GGA-PBEsol predicts that orthorhombic MgIrCu in Imma has a calculated band gap of 0.0 eV.